{"formula": "Ga on As's site near the interface of pseudomorphic Al0.25Ga0.75As on GaAs(001)", "case": "in the Al0.25Ga0.75As, 4.9 Å away from interface 1, site bonded to 1 aluminum and 3 gallium atoms", "xc": "TASK", "remark": "one site in one model; one charge is only metastable; not converged with the cell's size; the same calculation in HSE06 missed its lab check", "transition level above valence band of GaAs (+2/+1) [eV]": -0.44}